r²SCAN run on Σ = 5 (210) symmetric tilt boundary about [001] in fcc copper decorated with substitutional gold, 30-site bicrystal (narrowest width 3.6 Å, GBs 12 Å apart) with one Au per 0.14 nm² of GB, stretched normal to the GB plane at 0 K with the lateral cell vectors frozen, strain defined with respect to the clean GB cell's length finished: distance between the Au-Cu neighbours that the load stretches most (at 0% strain) = 2.76 Å, distance from the center of the largest void to the nearest nucleus at 0% strain = 2.1 angstrom